{"compound": "4H-SiC", "system": "calcium atom occupying a silicon lattice site (Ca(Si)), 4H polytype, charge 0, spin 1, on the quasi-cubic site of Si, about Cs symmetry, nucleus: C with 4 Si at 1.87 to 1.90 Å, 2.76 Å from the atom with the most spin, mean of 2 alike", "method": "DFT-HSE06", "isotropic HFCC for ¹³C [MHz]": 8.40, "anisotropic ¹³C HFC A_aniso (A∥ = A_iso + 2A_aniso) [MHz]": 3.49, "net unpaired spin inside the atomic Voronoi polyhedron [electrons]": 0.060, "s-projected spin magnetization within the atom's PAW sphere [electrons]": 0.004, "l = 1 component of the spin population in the atom's PAW sphere [electrons]": 0.036}
{"compound": "cubic C", "space_group": "Fd3̄m", "system": "substitutional cobalt dopant (Co(C)), charge 0, spin 1/2, about C2v symmetry, nucleus: C with 3 C at 1.51 to 1.52 Å and 1 Co at 1.75 Å, 1.75 Å from the atom with the most spin, mean of 2 alike", "method": "DFT-HSE06", "isotropic HFCC for ¹³C [MHz]": -18.4, "anisotropic ¹³C HFC A_aniso (A∥ = A_iso + 2A_aniso) [MHz]": -1.98, "net unpaired spin inside the atomic Voronoi polyhedron [electrons]": -0.019, "s-projected spin magnetization within the atom's PAW sphere [electrons]": -0.003, "l = 1 component of the spin population in the atom's PAW sphere [electrons]": -0.021}